When Mo(CO)6 adsorbed on a full inhibitor layer of CF3COOH (bound by CF3COOH → C2OF3* + O* + ½ H2; 3.9 per nm²) on Mo(110) (clean surface) (1.54 nm² supercell) is calculated with transition-state theory on optB88-vdW//r2SCAN+rVV10 (remark: not checked against measurements; with estimated vibrations), the Arrhenius activation energy of molecular desorption (250 °C) is 0.64 eV, the log10 of the rate constant of molecular desorption in s⁻¹ (150 °C) is 8.8, the log10 of the rate constant of molecular desorption in s⁻¹ (250 °C) is 10.2 and the log10 of the rate constant of molecular desorption in s⁻¹ (350 °C) is 11.2.

When the band of the antisymmetric Si-N stretch of NH bonded to two Si (one mode per cell) at the reacting site before the step N-H* + Hf(OMe)4 → N-Hf(OMe)3* + MeOH on (0001) surface of β-Si3N4 bearing 6.0 NH2 and 6.0 NH per square nanometer (cell area 1.5 nm²) is calculated with rev-vdW-DF2 (remark: not checked against measurements; less sure, as it couples to atoms that were held), the infrared intensity (per cell, field normal to the surface) is 2.1 km/mol.

We ran ωB97M-V//ωB97X-D3(BJ) on the gas-phase dissociative electron attachment e⁻ + TiCl3(O2CH) → TiCl2(O2CH) + Cl⁻ (remark: not checked against measurements) and found that its thermochemical threshold energy at 0 K is -0.58 eV.

We ran r2SCAN+rVV10 on charge-compensated Be-doped tetragonal Hf0.5Zr0.5O2 (P42/nmc) with Be on 3.12% of cation sites and vacancies on 1.56% of O sites (cell and ions relaxed to zero stress, single Zr16Hf15BeO63 SQS cell) (remark: the tetragonal cell is distorted, and is tetragonal only on average; the cell is held, and may deform if free) and found that its mean Born effective charge of Be is 2.02 e, its mean Born effective charge of Hf is 5.24 e, its mean Born effective charge of Zr is 5.34 e and its mean Born effective charge of O is -2.64 e.

When MoO2Cl2 adsorbed on a full inhibitor layer of (dimethylamino)trimethylsilane (bound by SiMe3(NMe2) → SiC5H14N* + ½ H2; 1.8 per nm²) on Pt(111) (clean surface) (1.67 nm² supercell) is calculated with r2SCAN+rVV10 (remark: not checked against measurements), the molecular adsorption energy (negative if bound) is -0.65 eV.

When the Si–N bond-breaking reaction between OH⁻ and a cluster mimicking silicon nitride (Si(NHSiH3)2(OH)-NHSiH3) under aqueous conditions (3 extra explicit H2O, [etchant] = 1 M, associative pathway) is calculated with LC-ωPBE-D3(BJ)/SMD//B3LYP-D4 (remark: this method missed its lab check; the change with temperature is unreliable; ωB97M-V's Si-N barriers are far below those from measured etch rates), the log10 of the Eyring rate per bond in s⁻¹ (80 °C, 1 mol/L of etchant) is 2.6.

When one Cl2 molecule in organosilicate glass (SiCOH) with one methyl group to three Si (modelled as Si30C10O55H30) (at one cell's bottleneck, centred 1.52 Å from the nearest atom of the undisturbed glass, closest contact Cl to H 2.46 Å) is calculated with r2SCAN+rVV10 (remark: not checked against measurements; the glass is a bond-switching model; a lower path may be missing), the barrier to permeation (highest point of the easiest path through the glass, relative to the free gas) is 0.45 eV, the barrier to diffusion (highest point of the easiest path through the glass, relative to the lowest site) is 0.95 eV and the zero-point correction to the barrier to permeation is 0.03 eV.

When an In atom (bonded to 6 O; 3.89 Å from the defect) at an O vacancy holding one H (charge +1; as H on metal; the missing O was bonded to 2 In, 1 Ga and 1 Zn; nearest metals In at 2.0 Å, In at 2.2 Å, Zn at 2.5 Å, Ga at 2.8 Å and Zn at 3.6 Å) in amorphous In-Ga-Zn oxide (In:Ga:Zn = 5:1:3) is calculated with LAK on r2SCAN geometries (remark: such values missed their lab check, which had only other elements; a learned potential made the glass; the structure isn't a minimum in HSE06), the quadrupole coupling C_Q of ¹¹⁵In is 98 MHz.

When an unsupported (010) nanosheet comprising 6 cationic layers of m-ZrO2 (P21/c) (27 Å² surface cell, 1 HF added to each of the top and bottom faces) is calculated with r2SCAN+rVV10 (remark: not checked against measurements), the change from the bulk in the spacing between cation layers 1 and 2 (counted from the surface, mean of both faces) is 0.1 %, the change from the bulk in the spacing between cation layers 2 and 3 (counted from the surface, mean of both faces) is 0.4 % and the change from the bulk in the spacing between cation layers 3 and 4 (counted from the surface, mean of both faces) is -0.1 %.

When gaseous GeH(OH)2⁻ (singlet, anion of: hydridodihydroxogermanium) is calculated with ωB97X-D3(BJ), the zero-point energy is 0.905 eV, the lowest harmonic wavenumber is 189 cm-1 and the highest harmonic wavenumber is 3895 cm-1.

When interstitial P in InAl7N8 [Cm] (an ordered alloy, with chemical potentials relative to the elements of -1.29 eV for P) is calculated with r2SCAN with HSE06 band edges (remark: a lower state may be missing; not checked against measurements), the formation energy with Fermi level at valence band top (charge +2) is 3.81 eV, the formation energy with Fermi level at valence band top (charge +1) is 5.05 eV, the formation energy with Fermi level at valence band top (charge 0) is 7.32 eV, the formation energy with Fermi level at valence band top (charge -1) is 10.62 eV, the formation energy with Fermi level at valence band top (charge -3) is 20.66 eV and the formation energy with Fermi level in mid gap is 7.31 eV.

We ran PBEsol on rescaled r2SCAN geometries (VASP) on Na interstitial at the (111) ISF in InAs [F-43m, no. 216] (charge state +1) (remark: not checked against measurements; uncertain by about 0.005 eV from the potential step across the fault) and found that its segregation energy (on the lowest site in the fault, negative if bound, from the side of the polar fault on which the guest's energy is lower) is -0.275 eV.

When Mg on Hf's site in HfSiO4 [I41/amd] is calculated with r2SCAN with HSE06 band edges + a polaron self-interaction correction (remark: a charge may not be stable; the host's gap may be too narrow; the carriers probably lie mostly on the host's atoms), the transition level above valence band (-1/-2) is 1.56 eV and the transition level below conduction band (-1/-2) is 5.69 eV.

We ran r2SCAN on slip by [10-1] on (101) in GeO2 [P42/mnm] (between atomic planes 0.74 Å apart) (remark: not checked against measurements) and found that its unstable stacking fault energy (also relaxed sideways) is 3016 mJ/m² and its fraction of the slip at the energy's maximum (also relaxed sideways) is 0.34.

When the band of the scissor of NH2 bonded to Ga (mixed with the antisymmetric deformation of NH3 bonded to Ga; the 2nd highest in wavenumber of 4 such; 3 modes per cell) on GaN(0001) slab with its topmost Ga atoms present as 75% Ga–NH2 and 25% Ga–NH3 (cell area 1.0 nm²) is calculated with rev-vdW-DF2 (remark: not checked against measurements; the slab has an unscreened polarization field), the infrared intensity (per cell, field normal to the surface) is 1.9 km/mol.

When a lone Ru ad-atom on Rh(111) is calculated with transition-state theory on RPBE with PBEsol's prefactor (remark: the same calculation in r2SCAN+rVV10 missed its lab check on barriers; functionals disagree on its spin), the rate per path of hopping in the easiest direction (25 °C) is 2.6e+09 s⁻¹, the rate per path of hopping in the easiest direction (100 °C) is 1e+10 s⁻¹, the rate per path of hopping in the easiest direction (250 °C) is 5.1e+10 s⁻¹ and the rate per path of hopping in the easiest direction (400 °C) is 1.2e+11 s⁻¹.

When tetrakis(dimethylamido)hafnium adsorbed on a full inhibitor layer of (dimethylamino)trimethylsilane (bound by SiMe3(NMe2) + H* → SiC3H9* + C2H7N; 3.9 per nm²) on amorphous Ta2O5 with 4.7 OH per nm² (1.27 nm² cell) is calculated with transition-state theory on optB88-vdW//r2SCAN+rVV10 (remark: not checked against measurements; one patch of a glass that a learned potential made; the slab has a lower form; with estimated vibrations), the log10 of the rate constant of molecular desorption in s⁻¹ (150 °C) is 9.0, the log10 of the rate constant of molecular desorption in s⁻¹ (250 °C) is 11.0 and the log10 of the rate constant of molecular desorption in s⁻¹ (350 °C) is 12.3.

When SiN(C(CH3)(NCH3))(CH3)* → Me-amd* + Si* on Ni(111) (Me-amd: N,N'-dimethylacetamidinate) is calculated with harmonic transition-state theory on optB88-vdW//rev-vdW-DF2 (remark: the same calculation in rev-vdW-DF2 missed its lab check on barriers), the log10 of the forward rate constant in s⁻¹ (200 °C) is 9.2, the log10 of the forward rate constant in s⁻¹ (300 °C) is 9.7, the log10 of the forward rate constant in s⁻¹ (400 °C) is 10.1 and the log10 of the backward rate constant in s⁻¹ (300 °C, per site at unit coverages) is 10.6.

When the aqueous oxidation of the Si-Si bond of Si(SiH3)(OH)2-SiH3 (a cluster model of silicon) by H2O2 with HF (3 further explicit waters, etchant at 1 mol/L, its parts already together, multistep oxidation) is calculated with ωB97M-V/C-PCM//B3LYP-D4 (remark: this method missed its lab check; the change with temperature is unreliable), the log10 of the Eyring rate per bond in s⁻¹ (80 °C, 1 mol/L of preassociated etchant) is -2.6.

We ran r2SCAN+rVV10 on Ti-substituted Pca2₁ ZrO2, 6.25% of cation sites ((111) thin film, in-plane biaxial strain -1%, one Zr30Ti2O64 quasirandom supercell, homogeneous ferroelectric switching along the Pbcm path in which O²⁻ penetrates the cation planes) and found that its mean travel of the anions relative to the cations is 0.681 Å and its effective charge of an anion over its travel is -2.02 e.

When gas-phase negative ion formation via e⁻ + RuF(CO)3 → Ru(CO)3 + F⁻ is calculated with r2SCAN-D4//ωB97X-D3(BJ) (remark: not checked against measurements), the thermochemical threshold energy at 0 K is 0.97 eV.

When SiFI3* -> SiFI2* + I* on δ-Ni2Si(100) with Ni termination, in the b < a < c setting is calculated with r2SCAN+rVV10//rev-vdW-DF2 (remark: not checked against measurements), the reaction energy (each species adsorbed separately) is -2.27 eV.

When a free-standing rutile (P42/mnm) TiO2(001) slab with 10 cation layers (pristine surface) is calculated with r2SCAN+rVV10 (remark: not checked against measurements), the mean cation Bader charge in cation layer 1 (counted from the surface, mean of both faces) is 2.22 e, the mean cation Bader charge in cation layer 2 (counted from the surface, mean of both faces) is 2.32 e, the mean cation Bader charge in cation layer 3 (counted from the surface, mean of both faces) is 2.32 e, the mean cation Bader charge in cation layer 4 (counted from the surface, mean of both faces) is 2.34 e and the mean cation Bader charge in cation layer 5 (counted from the surface, mean of both faces) is 2.34 e.

We ran scalar-relativistic Hartree-Fock on an isolated pair of neutral Na and In atoms (lowest electronic state found, relative to the separate atoms) (remark: not checked against measurements) and found that its interaction energy (1.1 Å apart) is 63.19 eV, its interaction energy (1.2 Å apart) is 41.01 eV, its interaction energy (1.3 Å apart) is 27.27 eV, its interaction energy (1.4 Å apart) is 18.64 eV, its interaction energy (1.5 Å apart) is 13.09 eV and its interaction energy (1.6 Å apart) is 9.410 eV.

We ran HSE06 on r2SCAN geometries on Mo-doped SnO2 (P42/mnm, 6.25% of Sn sites substituted, 1.7×10²¹ cm⁻³) (periodic charge-neutral doping, pristine r2SCAN lattice constants, SOC not included) (remark: this method missed its lab check; other states lie between the host-like edges) and found that its calculated change in the band gap on doping (between the host-like band edges) is 0.214 eV.

When a surface N atom (bonded to 5 Ti, and to Zr of the adsorbate; 0.1 Å above the adsorbate-free surface's top heavy atom) beside intact adsorbed Zr(NMe2)4 on bare (100) face of TiN (surface coverage 0.86 nm⁻²) is calculated with r2SCAN on r2SCAN+rVV10 geometries, the Bader charge of N (ground state) is -1.86 e and the Bader charge of N (with the core hole, counting its charge) is -1.54 e.

We ran transition-state theory on r2SCAN+rVV10 on tetrakis(tert-butoxo)hafnium adsorbed on a full inhibitor layer of aniline (bound by aniline + OH* → C6H6N* + H2O; 4.2 per nm²), less one molecule per cell, on amorphous HfO2 with 6.7 OH per nm² (1.19 nm² cell, gas at 10 Pa) (remark: not checked against measurements; crowded by its periodic images; one patch of a glass that a learned potential made; with estimated vibrations) and found that its log10 of the equilibrium fractional coverage by the intact molecule, ignoring reactions (250 °C) is -6.8.

We ran r2SCAN on a Ga atom (neighbours O at 1.85, 1.85 and 1.86 Å; nearest metal Zn at 3.05 Å; 1.82 Å from the defect) with the most spin in its sphere at an O vacancy (charge +1; the missing O was bonded to 1 In, 2 Ga and 1 Zn; nearest metals Ga at 1.8 Å, Zn at 2.3 Å, Ga at 2.4 Å, In at 2.5 Å and Ga at 3.6 Å) in amorphous oxide with a metal composition of In:Ga:Zn = 1:2:1 (remark: not checked against measurements; a learned potential made the glass; this method's Ga and In couplings were 30 to 70% too small in two measured radicals; the isotropic part lacks core polarization; this form is never the stable one in HSE06) and found that its isotropic ⁶⁹Ga hyperfine coupling is 2053 MHz, its principal ⁶⁹Ga hyperfine value (smallest in size) is 1983 MHz, its principal ⁶⁹Ga hyperfine value (middle in size) is 1983 MHz and its principal ⁶⁹Ga hyperfine value (largest in size) is 2192 MHz.

When atomic Cu adsorbed on Cu(111) is calculated with rev-vdW-DF2, the shortest bond from adsorbate Cu to surface Cu is 2.38 Å.

When a defect pair of a Sb atom occupying a Si lattice site and a Ga atom occupying a Si lattice site in zincblende SiGe (ordered phase of the alloy, minimum-energy defect configuration at each q) is calculated with HSE06 (remark: not checked against measurements), the change in formation energy at a hydrostatic volume change of -1.5% (charge 0) is 134 meV, the change in formation energy at a hydrostatic volume change of +1.5% (charge 0) is -130 meV, the change in formation energy at -2% biaxial strain in the (001) plane in the most favourable orientation (charge 0) is 221 meV, the change in formation energy at +2% biaxial strain in the (001) plane in the most favourable orientation (charge 0) is -230 meV, the change in formation energy at -1% strain under uniaxial stress along [110] in the most favourable orientation (charge 0) is 52 meV and the change in formation energy at +1% strain under uniaxial stress along [110] in the most favourable orientation (charge 0) is -56 meV.

We ran ωB97M-V with measured sublimation enthalpies on the reaction Ru(dmpd)2(g) + 28 N2O(g) → Ru(s) + 14 CO2(g) + 11 H2(g) + 28 N2(g) (dmpd: 2,4-dimethylpentadienyl) (remark: this method missed its lab check) and found that its reaction enthalpy at 298 K is -83.39 eV.

When O2 precursor or reactant on an unpassivated α-MoO3(010) surface (molecularly adsorbed at 0.77 per nm²) is calculated with HSE06-D3//r2SCAN+rVV10 (remark: not checked against measurements), the adsorption energy (negative if bound) is -0.07 eV.